Simulation summary

Within r2SCAN+rVV10, a polar o-phase (Pca21) HfO$_{2}$ (011) film with 12 layers of metal ions and vacuum on both sides (polar axis: c, cell area: 37 Å², adsorbed H$_{2}$O: 3 per face, H⁺ moved from positive to negative face: 1) (remark: not checked against measurements) is found to have a Δd_7,8/d$_{bulk}$ (cation layers counted from the positive-polarization face) of -0.2 %, a Δd_8,9/d$_{bulk}$ (cation layers counted from the positive-polarization face) of 0.2 %, a Δd_9,10/d$_{bulk}$ (cation layers counted from the positive-polarization face) of -0.2 %, a Δd_10,11/d$_{bulk}$ (cation layers counted from the positive-polarization face) of 1.3 % and a Δd_11,12/d$_{bulk}$ (cation layers counted from the positive-polarization face) of -4.2 %.